Computed values

When InLaF6 (Fm-3m) is calculated with hybrid DFT (HSE06), the volumetric mass density is 3.568 g cm⁻³, the avg. NN distance rNN is 2.112 Å, the lattice parameter a is 8.813 Å and the mean distance d_avg of the 6 nearest atoms from the In site is 2.082 Å.
When Au4O3 (I41/amd) is calculated with DFT (r2SCAN), the volumetric mass density is 12.03 g cm⁻³, the avg. NN distance rNN is 2.068 Å, the lattice parameter a is 6.788 Å, the length of lattice vector c is 10.02 Å and the first-shell ⟨d⟩ at the Au site is 2.110 Å.
When CsCl-type InRh (+1.6% (110) biaxial strain) is calculated with DFT (r2SCAN), the volumetric mass density is 10.83 g cm⁻³, the avg. NN distance rNN is 2.758 Å, the shortest Rh–neighbor distance in the first coordination shell is 2.758 Å, the longest Rh–neighbour distance in the first coordination sphere is 2.819 Å and the relative change in the (110) interplanar spacing is -1.706 %.
When ordered Sr1.5Ca0.5Pt3Cu (R3m) is calculated with DFT (r2SCAN), the volumetric mass density is 11.60 g cm⁻³, the avg. NN distance rNN is 2.807 Å, the lattice parameter a is 5.568 Å, the length of lattice vector c is 25.60 Å, the mean separation ⟨d⟩ between calcium and its 16 closest neighbors is 3.221 Å and the mean separation ⟨d⟩ between strontium and its 16 closest neighbors is 3.239 Å.
When ordered BaMg0.25Zn0.75Ge (I-42m) is calculated with DFT (r2SCAN), the volumetric mass density is 5.448 g cm⁻³, the avg. NN distance rNN is 2.920 Å, the lattice parameter a is 6.466 Å, the length of lattice vector c is 15.46 Å, the mean separation ⟨d⟩ between magnesium and its 4 closest neighbors is 2.765 Å and the mean separation ⟨d⟩ between zinc and its 4 closest neighbors is 2.722 Å.
When FeEu2H6 (Fm-3m) (+1% (001) biaxial strain) is calculated with DFT (PBEsol), the volumetric mass density is 6.630 g cm⁻³, the avg. NN distance rNN is 1.819 Å, the shortest Fe–neighbor distance in the first coordination shell is 1.615 Å, the longest Fe–neighbour distance in the first coordination sphere is 1.616 Å and the relative change in the (001) interplanar spacing is -0.559 %.
We ran DFT (r2SCAN) on GaTiN2 (R3m) and found that its volumetric mass density is 5.145 g cm⁻³, its avg. NN distance rNN is 1.957 Å, its lattice parameter a is 3.201 Å, its length of lattice vector c is 31.78 Å and its mean distance d_avg of the 4 nearest atoms from the Ti site is 1.985 Å.
We ran DFT (r2SCAN) on B5AlN4As2 (P3m1) and found that its volumetric mass density is 4.304 g cm⁻³, its avg. NN distance rNN is 1.654 Å, its lattice parameter a is 2.943 Å, its length of lattice vector c is 14.76 Å and its first-shell ⟨d⟩ at the B site is 1.707 Å.
We ran DFT (PBEsol) on Hg2SSe (P-4m2) and found that its volumetric mass density is 7.859 g cm⁻³, its avg. NN distance rNN is 2.579 Å, its lattice parameter a is 4.244 Å, its length of lattice vector c is 6.010 Å and its shortest distance between mercury and a neighbouring atom is 2.557 Å.
When Ag2ScLaF8 (I4/mmm) is calculated with DFT (r2SCAN), the volumetric mass density is 5.358 g cm⁻³, the avg. NN distance rNN is 2.252 Å, the lattice parameter a is 5.452 Å, the length of lattice vector c is 11.50 Å, the mean separation ⟨d⟩ between lanthanum and its 8 closest neighbors is 2.419 Å and the mean separation ⟨d⟩ between scandium and its 8 closest neighbors is 2.171 Å.
When CdK2SiS3Te (Cm) is calculated with hybrid DFT (HSE06), the volumetric mass density is 3.168 g cm⁻³, the avg. NN distance rNN is 2.483 Å, the lattice parameter a is 8.203 Å, the cell length b is 7.934 Å, the length of lattice vector c is 7.504 Å and the conventional-cell β is 108.2 °.
When NbTiHfC3 (I4mm) is calculated with DFT (r2SCAN), the volumetric mass density is 8.678 g cm⁻³, the avg. NN distance rNN is 2.186 Å, the lattice parameter a is 3.182 Å, the length of lattice vector c is 13.43 Å and the mean distance d_avg of the 6 nearest atoms from the Ti site is 2.233 Å.
We ran DFT (r2SCAN) on Cs2KRhCl6 (Fm-3m) and found that its volumetric mass density is 3.426 g cm⁻³, its avg. NN distance rNN is 2.698 Å, its lattice parameter a is 10.64 Å and its mean distance d_avg of the 6 nearest atoms from the K site is 2.965 Å.
When MgZnTe2 (R3m) is calculated with DFT (r2SCAN), the volumetric mass density is 4.604 g cm⁻³, the avg. NN distance rNN is 2.687 Å, the lattice parameter a is 4.435 Å, the length of lattice vector c is 21.90 Å and the mean distance d_avg of the 4 nearest atoms from the Zn site is 2.684 Å.
When SrBaGe (F-43m) is calculated with DFT (r2SCAN), the volumetric mass density is 4.066 g cm⁻³, the avg. NN distance rNN is 3.405 Å, the lattice parameter a is 7.863 Å and the mean distance d_avg of the 8 nearest atoms from the Ge site is 3.405 Å.
When Ta2IrPtCu2Al2 (P-4m2) is calculated with DFT (r2SCAN), the volumetric mass density is 13.08 g cm⁻³, the avg. NN distance rNN is 2.668 Å, the lattice parameter a is 4.380 Å, the length of lattice vector c is 6.158 Å and the mean distance d_avg of the 8 nearest atoms from the Ta site is 2.677 Å.
We ran DFT (r2SCAN) on Sc3Al3P2O6 (C2/m) and found that its volumetric mass density is 3.476 g cm⁻³, its avg. NN distance rNN is 2.034 Å, its lattice parameter a is 10.15 Å, its cell length b is 6.449 Å, its length of lattice vector c is 6.002 Å and its conventional-cell β is 114.6 °.
We ran hybrid DFT (HSE06) on Cu2GaBTe4 (I-4) and found that its volumetric mass density is 6.058 g cm⁻³, its avg. NN distance rNN is 2.409 Å, its lattice parameter a is 5.877 Å, its length of lattice vector c is 11.40 Å and its mean shortest distance from Te to any other atom is 2.293 Å.
We ran DFT (r2SCAN) on GaPtW6 (Pm-3) and found that its volumetric mass density is 18.30 g cm⁻³, its avg. NN distance rNN is 2.542 Å, its lattice parameter a is 4.988 Å and its mean distance d_avg of the 14 nearest atoms from the W site is 2.898 Å.
When Fe3MnCo2 (Cmmm) is calculated with DFT (PBEsol) (remark: doubtful), the volumetric mass density is 9.119 g cm⁻³, the avg. NN distance rNN is 2.425 Å, the lattice parameter a is 3.444 Å, the cell length b is 10.34 Å, the length of lattice vector c is 3.479 Å and the mean distance d_avg of the 12 nearest atoms from the Mn site is 2.441 Å.
When Ir2PdAl3 (P4/mmm) is calculated with DFT (r2SCAN), the volumetric mass density is 11.53 g cm⁻³, the avg. NN distance rNN is 2.605 Å, the lattice parameter a is 2.928 Å, the length of lattice vector c is 9.611 Å and the first-shell ⟨d⟩ at the Al site is 2.742 Å.
We ran DFT (r2SCAN) on AuAgMgCa (Cm) and found that its volumetric mass density is 6.840 g cm⁻³, its avg. NN distance rNN is 2.838 Å, its mean separation ⟨d⟩ between gold and its 10 closest neighbors is 2.996 Å and its mean separation ⟨d⟩ between silver and its 10 closest neighbors is 3.015 Å.
We ran DFT (r2SCAN) on AgF3 (silver trifluoride) (R-3c) (remark: doubtful) and found that its volumetric mass density is 4.118 g cm⁻³ and its lattice parameter a is 5.721 Å.
When ordered Al0.75Ga0.25Sb (P-43m) is calculated with DFT (r2SCAN), the volumetric mass density is 4.514 g cm⁻³, the avg. NN distance rNN is 2.668 Å, the lattice parameter a is 6.167 Å, the mean separation ⟨d⟩ between gallium and its 4 closest neighbors is 2.665 Å and the mean separation ⟨d⟩ between aluminum and its 4 closest neighbors is 2.672 Å.